First-principles data

Q: What does r2SCAN give for CaZnOS [P63mc] (+1.5% uniaxial strain along [11-20])?
A: The strain-induced change in total energy is 1.246 meV atom⁻¹ and the tension-positive uniaxial stress is 1.531 GPa.

Q: What does PET-OMAD-S+D3(BJ) (machine-learned potential) give for Al₂B₃N₅ [Imm2] (biaxial ε_∥ = -2%, (001) plane)?
A: The strain-induced change in total energy is 9.894 meV atom⁻¹ and the half-trace of the in-plane stress tensor (compression negative) is -10.96 GPa.

Task: estimate the BEEF-vdW result for double perovskite LiLa₂NbO₆ (shear strain of +3% between the [001] and [010] directions).
Answer: strain-induced change in total energy 2.321 meV atom⁻¹ and shear stress component 1.863 GPa

Q: What does PBEsol give for AlBN₂ [R3m] (biaxially strained by +3% in the (0001) plane, cell otherwise fixed)?
A: The strain-induced change in total energy is 25.64 meV atom⁻¹ and the half-trace of the in-plane stress tensor (compression negative) is 15.89 GPa.

Task: estimate the r2SCAN result for Mg₂SO [Cmmm] (shear strain of +1.8% between the [010] and [100] directions).
Answer: strain-induced change in total energy 0.271 meV atom⁻¹ and shear stress component 0.278 GPa

Task: estimate the PET-MAD-S 1.6 (machine-learned potential) result for 3C-silicon carbide (biaxial ε_∥ = +1%, (110) plane).
Answer: strain-induced change in total energy 3.499 meV atom⁻¹ and half-trace of the in-plane stress tensor (compression negative) 5.192 GPa

Q: What does Vashishta (force field) give for WZ indium phosphide (uniaxial [11̄00] strain of +0.5%)?
A: The strain-induced change in total energy is 0.163 meV atom⁻¹ and the tension-positive uniaxial stress is 0.407 GPa.

Task: estimate the SevenNet-l3i5 (machine-learned potential) result for the rhodium copper telluride RhCuTe₄ [P2/m] (uniaxial [100] strain of +0.8%).
Answer: strain-induced change in total energy 0.185 meV atom⁻¹ and tension-positive uniaxial stress 0.297 GPa

Task: estimate the LDA result for CsPbBr3 [I4/mcm] (+1.6% biaxial strain in the (110) plane).
Answer: strain-induced change in total energy 3.134 meV atom⁻¹ and half-trace of the in-plane stress tensor (compression negative) 0.831 GPa

Task: estimate the PET-OMat-S (machine-learned potential) result for Ca₂N₂F [C2/c] (biaxial ε_∥ = +1%, (001) plane).
Answer: strain-induced change in total energy 1.045 meV atom⁻¹ and half-trace of the in-plane stress tensor (compression negative) 1.087 GPa

Q: What does MACE-MPA-0 (machine-learned potential) give for intermetallic MnPb₂ [I4/mcm] (shear strain of +1.5% between the [110] and [001] directions)?
A: The strain-induced change in total energy is 0.257 meV atom⁻¹ and the shear stress component is 0.224 GPa.

Q: What does r²SCAN+D3(BJ) give for SnS2 [R-3m] (+4.5% uniaxial strain along [1-100], other dimensions held)?
A: The strain-induced change in total energy is 17.85 meV atom⁻¹ and the tension-positive uniaxial stress is 5.244 GPa.